At the ωB97M-V/SMD//B3LYP-D4 level, hydrolytic cleavage of the silicon–carbon bond in Si(OH)F2-CH2SiH3 (a molecular model for SiC or SiCO) by liquid water (3 further explicit waters, in pure water, associative path) (remark: this method missed its lab check) shows a Gibbs energy of the reactant complex relative to the separated reactants (25 °C) of 12.6 kJ/mol, a Gibbs energy of the intermediate relative to the separated reactants (adduct, 25 °C) of 33.5 kJ/mol, a Gibbs energy of the second transition state relative to the separated reactants (Si-C breaks and 2 H transfers, 25 °C) of 160.2 kJ/mol and a Gibbs energy of the product complex relative to the separated reactants (25 °C) of -64.3 kJ/mol. According to r2SCAN ΔSCF on r2SCAN+rVV10 geometries, a surface Si atom (bonded to 3 Si, and to N of the adsorbate; 1.7 Å below the adsorbate-free surface's top heavy atom) beside reacted Zr(NMe2)4 (split into C6H18ClN3Zr (with Cl from the slab, with no bond to the surface) and C2H6N (on Si)) on Si(100)-(2×1), with one Cl on each dimer atom (coverage 0.85 per nm²) (remark: its lab check passed, but had no case like this; other products may be lower) has a core-level Si 2p3/2 binding energy (from the vacuum level of the adsorbate-free surface, calibrated to one measured line) of 105.67 eV, a core-level Si 2p3/2 binding-energy shift (relative to the substrate's own line) of 0.75 eV, an initial-state part of the Si 2p3/2 shift (relative to the substrate's own line) of 0.57 eV and a final-state (screening) part of the Si 2p3/2 shift (relative to the substrate's own line) of 0.18 eV.